First-principles data

An O atom (bonded to 3 In; 3.76 Å from the defect) at interstitial H (charge -1; as a hydroxyl; nearest metals In at 2.2 Å, In at 2.4 Å, In at 2.5 Å, In at 3.0 Å and In at 3.4 Å) in non-crystalline In2O3 was studied in LAK on r2SCAN geometries (remark: such values missed their lab check; a learned potential made the glass; it may ionize in a larger cell; metals trap two of the electrons, and in HSE06 such forms are almost never as stable as charge +1), where its ¹⁷O quadrupolar coupling constant C_Q equals 4.19 MHz.
Within harmonic transition-state theory on rev-vdW-DF2, the reaction EtCpH* → (EtCp)* + H* on Al-terminated RuAl(100) (EtCpH: 1-ethylcyclopentadiene) (remark: this method missed its lab check on barriers) is found to have a log₁₀ of the forward rate constant kf (s⁻¹) at 200 °C of 7.9, a log₁₀ of the forward rate constant kf (s⁻¹) at 300 °C of 8.9, a log₁₀ of the forward rate constant kf (s⁻¹) at 400 °C of 9.6, a lg(k_rev/s⁻¹) at 300 °C, site-normalised, unit coverages of 6.3 and a log10 of the reaction probability per incident gas molecule at 300 °C of 0.0.
Within r2SCAN, nickel rhodium arsenide (NiRhAs) (P4/nmm) (r2SCAN-relaxed structure) is found to have a ballistic conductance per unit area across the (001) plane of 0.217 ×10¹⁵ S/m², a ballistic conductance per unit area across the (100) plane of 0.289 ×10¹⁵ S/m², a ballistic conductance per unit area across the (110) plane of 0.261 ×10¹⁵ S/m², a ballistic conductance per unit area across the (101) plane of 0.268 ×10¹⁵ S/m² and a ballistic conductance per unit area across the (111) plane of 0.257 ×10¹⁵ S/m².
Within r2SCAN-D4/SMD//B3LYP-D4, the aqueous cleavage of the Nb-O bond of NbO(OH)2-ONbO(OH)2 (a cluster model of Nb2O5) by H2O2 (keeping its O-O bond) (3 further explicit waters, etchant at 1 mol/L, a path on which the metal first binds the new group) (remark: this method missed its lab check; the change with temperature is unreliable; the metal has fewer neighbors than in many solids, so may react far more easily than its film; the metal may hold too few waters; ωB97M-V's barriers on metals are below measured ones; forms with a further bridge, which can be much lower, were left out) is found to have a per-bond log10 TST rate (rate in s⁻¹) for 1 M etchant at T = 80 °C of 11.3.
Within HSE06 (relaxed in HSE06), Cl on O's site in amorphous InGaZnO4 of low density (5.53 g/cm³) (at an O site originally bonded to Ga at 1.86 Å, Zn at 1.94 Å, In at 2.32 Å, In at 2.40 Å) (remark: a learned potential made the glass; not checked against measurements; one site in one model; a lower form of another sort isn't counted) is found to have an energy change on filling the oxygen vacancy from ½Cl2 (charge 0 before and +1 after, Fermi level at the conduction band edge, negative if favourable) of -1.41 eV and an energy change on filling the oxygen vacancy from ½Cl2 (charge +2 before and +1 after, Fermi level at the conduction band edge, negative if favourable) of -1.67 eV.
the gas-phase dissociative electron attachment e⁻ + Mo(NtBu)2H → Mo(NtBu)H + NtBu⁻ was studied in B2GP-PLYP-D3(BJ)//ωB97X-D3(BJ) (remark: not checked against measurements; the double hybrid and the other functionals disagree), where its thermodynamic threshold (T = 0 K) equals 5.15 eV.
Within HSE06-D3//r2SCAN+rVV10, Ta(NMe2)5 adsorbed on amorphous Al2O3 with 7.2 OH per nm² (molecular adsorption, coverage 0.45 nm⁻²) (remark: not checked against measurements; partly dissociated, with a bond stretched by over 18%; one small patch, and a learned potential made the glass; the surface is metastable, as it has a lower form; at best metastable, as a reacted form is lower in r2SCAN+rVV10; a bond of the surface opens) is found to have an adsorption energy (negative if bound) of -1.63 eV.
The etch step (*N)2(*NH)SiH + HF(g) + H2O(g) → (*N)2SiHF···*NH2 + H2O(g) (HF adding across the Si-N back bond (to *NH), with H2O as the proton's relay) on β-Si3N4(0001) surface with 6.0 NH2 groups and 6.0 NH groups per nm² (lateral cell size: 1.50 nm²) was studied in r2SCAN+rVV10 (remark: charges from the smooth valence density), where its Bader charge of the reacting Si atom at the transition state equals 2.98 e, its Bader charge of the reacting N atom at the transition state equals -1.90 e, its Bader charge of the reacting F atom at the transition state equals -0.82 e and its Bader charge of the reacting O atom at the transition state equals -1.30 e.
Within HSE06, O vacancy near the amorphous HfO2/amorphous Al2O3 interface (5.2 Å into the amorphous HfO2 from interface 2, site bonded to 4 Hf, EF at the VBM of amorphous HfO2, vs. O2 molecules) (remark: one site in one model; not checked against measurements) is found to have a formation energy for a defect charge of +1 of 2.66 eV, a formation energy for a defect charge of 0 of 6.41 eV, a formation energy for a defect charge of -1 of 11.29 eV and a formation energy for a defect charge of -2 of 16.47 eV.
conversion of surface-bound cyclo[C(CH2CH3)(O)CHCHCHCH] to cyclo[C(CH2CH3)(O)CHCCHCH] by O adatoms, with OH* as co-product, on Rh(211) was studied in harmonic transition-state theory on optB88-vdW//rev-vdW-DF2 (remark: the same calculation in rev-vdW-DF2 missed its lab check on barriers), where its lg(k_rev/s⁻¹) at 300 °C, site-normalised, unit coverages equals 6.4.
MnP-type rhodium monoarsenide (structure optimized with r2SCAN, axes chosen so that c > a > b) was studied in r2SCAN + Boltzmann transport with a constant mean free path (remark: not checked against measurements), where its three-axis average of the transverse orbital MR at a field-mean free path product of 100 T nm equals 1.7 %, its three-axis average of the transverse orbital MR at a field-mean free path product of 1000 T nm equals 48 %, its longitudinal orbital MR (three-axis average, field × mean free path = 100 T nm) equals 0.82 % and its longitudinal orbital MR (three-axis average, field × mean free path = 1000 T nm) equals 19 %.
o-Hf0.5Zr0.5O2 (Pca2₁, polar) with 3.12% of O sites vacant and uncompensated ((111)-oriented film at +2% biaxial strain, single Hf16Zr16O62 special quasirandom structure) was studied in r2SCAN+rVV10, where its cell volume per cation equals 34.16 Å3, its ⟨δ_polar⟩ of the anions from fluorite sites equals 0.285 Å and its (σxx + σyy)/2 with z along the plane normal, tensile positive equals 6.8 GPa.
TS2 for cleavage of the Sc–O bond of the Sc2O3 model cluster Sc(OH)2(H2O)-OSc(OH)2(H2O) by HCl in water (3 further explicit waters, etchant at 1 mol/L, its parts already together, a path on which the metal first binds the new group; at this point: Sc-O breaks) was studied in ωB97M-V/SMD//B3LYP-D4, where its Sc(central)–O(leaving) Wiberg index equals 0.06, its net atomic charge of the scandium centre from intrinsic atomic orbitals equals 1.32 e and its net atomic charge of the leaving O from IAO population analysis equals -0.88 e.
Within rev-vdW-DF2, the dissociation of adsorbed SiFN(CH3)2 into adsorbed N(CH3)2 and SiF on the Si-terminated NiSi2(111) surface (remark: this method missed its lab check) is found to have an energy barrier for the surface reaction from the adsorbed initial state of 0.51 eV.
Within PBEsol, Ruddlesden-Popper Ca2HfO4 ((001) film at +2% biaxial strain, space group Pbca, the ideal Ruddlesden-Popper cell's axes a ≤ b, single domain at 0 K and fixed strain) (remark: not checked against measurements) is found to have a min. principal dielectric constant (static) of 13.6, an intermediate principal value of the static permittivity tensor of 25.0 and a largest eigenvalue of the static dielectric tensor of 26.2.
Within HSE06, Zn on Ge's site in diamond-cubic Ge (Fd-3m) (in its lowest form at each charge) is found to have a change in defect formation energy at -1.5% volumetric strain under hydrostatic deformation, charge state -2, Fermi level at the VBM of 19 meV, a change in defect formation energy at +1.5% volumetric strain under hydrostatic deformation, charge state -2, Fermi level at the VBM of -22 meV, a change in defect formation energy at -2% biaxial strain in the (001) plane for charge state -2, with the Fermi level at the VBM of -178 meV, a change in defect formation energy at +2% biaxial strain in the (001) plane for charge state -2, with the Fermi level at the VBM of -402 meV, a formation energy change ΔE_form at the VBM for defect charge -2 (uniaxial stress ∥ [110], -1% strain) of -129 meV and a formation energy change ΔE_form at the VBM for defect charge -2 (uniaxial stress ∥ [110], +1% strain) of -97 meV.